Calculated properties

1. Cd8S5SeTe2 [Pmm2], P substituting for Te, 1 in 4: HISS calculated gap between filled and empty levels 0.000 eV, largest spin moment on one atom 0.404 μB
2. SrAg2SiSSe3 [P1]: WC calculated gap between filled and empty levels 0.131 eV
3. Cs3CuF6 [P-1]: PBE0 calculated gap between filled and empty levels 4.503 eV, largest spin moment on one atom 1.212 μB
4. Zr3Au2Al [Fd-3m], Zn_{Au}, site fraction 1/8: HSE06 hybrid DFT calculated gap between filled and empty levels 0.000 eV
5. beta-B3Si, Cl_{B} (site 2 of 4), site fraction 1/48: HSE06 hybrid DFT calculated gap between filled and empty levels 0.749 eV
6. Ta2Te2Se, neutral Se vacancy in a sheet, 30-atom cell: HSE06 hybrid DFT calculated gap between filled and empty levels 0.000 eV
7. cubic zinc peroxide, Li_{Zn}, site fraction 1/16: HSE06 hybrid DFT calculated gap between filled and empty levels 0.000 eV
8. SnGe9Si6 [R3m], neutral V_{Ge} (site 2 of 9), 48-atom host supercell: HSE06 hybrid DFT calculated gap between filled and empty levels 0.000 eV
9. Na4H12N8C8O11F [Cm]: HSE06 hybrid DFT calculated gap between filled and empty levels 2.173 eV, largest spin moment on one atom 0.358 μB
10. Ge3PO4F3 [P1], neutral F_{i}, 33-atom host supercell: TPSSh calculated gap between filled and empty levels 1.853 eV, net spin moment of the cell 1 μB, largest spin moment on one atom 0.395 μB
11. HfZr2S6 [P-3m1], neutral Zr_{Hf}, 36-atom host supercell: r2SCAN meta-GGA calculated gap between filled and empty levels 0.185 eV
12. delafossite copper gallium oxide, Rh_{Cu}, 25% Rh doping: HSE06 hybrid DFT calculated gap between filled and empty levels 0.791 eV
13. CuInTe2 [I-42d]: OFR2 calculated gap between filled and empty levels 0.186 eV
14. cubic zirconium(IV) nitride, Ru_{Zr}, site fraction 1/12: DFT (PBEsol) calculated gap between filled and empty levels 0.000 eV
15. La7Rh3 [P63mc], Sr_{La} (site 2 of 3), site fraction 1/28: DFT (PBEsol) calculated gap between filled and empty levels 0.000 eV
16. Zr2TiPdNi3As4 [Pm]: HISS calculated gap between filled and empty levels 0.000 eV